Simulation summary

DFT (r2SCAN) predicts that Cs2Rb2AuBr3 (Cmmm) (remark: doubtful) has a hole effective mass (harmonic mean over directions) of 2.348 m₀.
DFT (r2SCAN) predicts that Cl$_5$GaNa$_4$ (#12) has a hole effective mass (harmonic mean over directions) of 2.252 m₀ and an ω$_{max}$(Γ) of the simulation cell of 204.5 1/cm.
LMBJ predicts that AgCuSc$_2$Se$_4$ (#8) has a hole effective mass (harmonic mean over directions) of 0.634 m₀.
DFT-PBEsol gives C$_2$SiTi (#156) a hole effective mass (harmonic mean over directions) of 0.335 m₀.
LMBJ gives AgCl$_4$Li$_3$ (#121) (remark: doubtful) a hole effective mass (harmonic mean over directions) of 5.186 m₀.
AM05 predicts that AuAlSe2 (R-3m) has a hole effective mass (harmonic mean over directions) of 0.513 m₀.
DFT-PBEsol gives B$_2$BaSe$_5$Sr (#1) a hole effective mass (harmonic mean over directions) of 0.757 m₀, a Hill-averaged shear modulus G$_H$ of 6.82 GPa, a VRH Young's modulus of 17.97 GPa, a Hill-averaged Poisson ratio of 0.317 and a polycrystalline longitudinal sound velocity of 2.507 km/s.
DFT-PBEsol predicts that Al$_2$As$_4$In$_3$P (#160) has a hole effective mass (harmonic mean over directions) of 0.100 m₀, a Hill-averaged shear modulus G$_H$ of 32.07 GPa, a VRH Young's modulus of 82.39 GPa, a C$_{11}$ of 112.5 GPa and a C$_{12}$ of 42.08 GPa.
DFT (r2SCAN) predicts that AlIrLiTa (#216) has a hole effective mass (harmonic mean over directions) of 0.295 m₀.
DFT (LDA) gives BaHgSe$_2$ (#38) a hole effective mass (harmonic mean over directions) of 0.754 m₀.
GLLB-SC predicts that MgPbSSe (#12) has a hole effective mass (harmonic mean over directions) of 0.677 m₀.
DFT (r2SCAN) gives BeMg$_3$S$_3$Se (#160) a hole effective mass (harmonic mean over directions) of 0.656 m₀.